First-principles data

[PBEsol] pristine Ir(111), band of the symmetric C-H stretch of CH3 bonded to N (5 modes per cell) at the reacting site after the step Ti(NMe2)4 → Ti(NMe2)3* + NMe2*, 1.0 nm² surface cell (remark: not checked against measurements; the product may have lower forms): infrared intensity (per cell, field normal to the surface) = 93 km/mol
[HISS] substitutional Zn on an Al site near the amorphous Al2O3/amorphous InGaZnO4 interface, interface 2, depth 4.9 Å into a-Al2O3, 5 oxygen neighbors (remark: one site in one model; involves a charge at which the stack's own anions bond to each other; the same calculation in HSE06 missed its lab check): transition level above valence band of amorphous InGaZnO4 (+1/0) = 1.49 eV
[HSE06 on r²SCAN geometries] 3C-SiC crystal (F-43m) with 3.0×10²¹ selenium atoms per cubic centimeter incorporated on 6.25% of its carbon sites, periodic charge-neutral doping, pristine r2SCAN lattice constants, SOC not included (remark: this method missed its lab check): computed change in the band gap on doping (between the host-like band edges) = -0.313 eV
[r²SCAN+rVV10] clean (110) surface of rutile-phase TiO2 following HBr adsorption to a coverage of 7.8 molecules/nm², 1.15 nm² supercell (remark: a rebuilt layer, which a real surface needn't reach; sensitive to the slab's thickness): number of broken back bonds in the cell = 4
[r²SCAN molecular dynamics] initially bare Al(111), then modified (added Br: 3.6 per nm²), recoil ejection of Br from the surface, kick along the outward normal to the Br atom, which has 1 Br-Al bond to the surface and is outermost, 0.83 nm² cell at 0 K (remark: not checked against measurements): outward kinetic energy left to the BrAl once it has escaped (estimated after a recoil of 3.5 eV) = 0.05 eV, outward kinetic energy left to the BrAl once it has escaped (estimated after a recoil of 4.65 eV) = 0.82 eV
[HSE06] rutile GeO2, Sb–vacancy defect pair (Sb_Ge–V_Ge), charge -2, spin 1/2, about C1 symmetry, nucleus: Ge with 6 O at 1.87 to 1.94 Å, 3.27 Å from the atom with the most spin: quadrupole coupling eQVzz/h of ⁷³Ge = 17.8 MHz, field-gradient asymmetry η = 0.77, net spin on the atom (in its Voronoi cell) = -0.001 electrons, net p spin on the atom (in its PAW sphere) = -0.001 electrons
[r2SCAN] amorphous In-Ga oxide (In:Ga = 1:1), In atom (bonded to 6 O at 2.06 to 2.48 Å), defect-free, quenched sample 5 (remark: such values missed their lab check, which had only other elements; a learned potential made the glass): quadrupole coupling C_Q of ¹¹⁵In = -148 MHz, field-gradient asymmetry η = 0.40
[HSE06] alpha-Al2O3 (R-3c), Zr on Al's site next to interstitial H, charge +1, spin 1/2, about C1 symmetry, nucleus: O with 1 H at 1.59 Å and 4 Al at 1.90 to 2.04 Å, 1.59 Å from the atom with the most spin (remark: this charge is never the stable one): isotropic ¹⁷O hyperfine coupling a = -91.2 MHz, axial ¹⁷O hyperfine coupling b (A∥ = a + 2b) = -27.0 MHz, quadrupole coupling eQVzz/h of ¹⁷O = 1.66 MHz, field-gradient asymmetry η = 0.55, net spin on the atom (in its Voronoi cell) = 0.158 electrons, net s spin on the atom (in its PAW sphere) = 0.011 electrons
[ωB97M-V//ωB97X-D3(BJ)] gas-phase proton-transfer reaction Pt(CH3O)(CH3)(CO)2 + CH3OH → Pt(CH3O)2(CO)2 + CH4: Eckart tunneling factor at the highest transition state (100 °C) = 8.2, Eckart tunneling factor at the highest transition state (200 °C) = 3, Eckart tunneling factor at the highest transition state (300 °C) = 2, Eckart tunneling factor at the highest transition state (400 °C) = 1.6
[r²SCAN on HSE06 geometries] β-Si3N4, Rh at the Si position (Rh_Si), charge -2, spin 3/2, about Cs symmetry, nucleus: N with 2 Si at 1.64 to 1.65 Å and 1 Rh at 2.00 Å, 2.0 Å from the atom with the most spin: quadrupole coupling eQVzz/h of ¹⁴N = -1.23 MHz, net spin on the atom (in its Voronoi cell) = 0.199 electrons
[ωB97M-V/SMD//B3LYP-D4] aqueous AlF2(H2O)-OAl(OH)2(H2O) + HF + H3O⁺ reaction (Al–O cleavage, Al2O3 cluster model), 3 additional explicit water molecules, 1 M preassociated etchant, incoming ligand binds to the metal first (remark: this method missed its lab check; the change with temperature is unreliable; the metal has fewer neighbors than in many solids, so may react far more easily than its film; the metal may hold too few waters; ωB97M-V's barriers on metals are below measured ones; forms with a further bridge, which can be much lower, were left out): Gibbs energy barrier at 80 °C (largest rise from the reactants or any minimum reached first) = 43.1 kJ/mol, log10 of the Eyring rate per bond in s⁻¹ (80 °C, 1 mol/L of preassociated etchant) = 6.5
[r²SCAN on r²SCAN+rVV10 geometries] pristine C54 TiSi2(001), surface Si atom (bonded to 4 Ti and 3 Si, and to Zn of the adsorbate; level with the adsorbate-free surface's top heavy atom; one of 2 alike) beside intact adsorbed ZnMe2, θ = 0.64 nm⁻² (remark: the thin slab distorts; the surface is metastable, as it has a lower form): Bader charge of Si (ground state) = -0.56 e, Bader charge of Si (with the core hole, counting its charge) = -1.10 e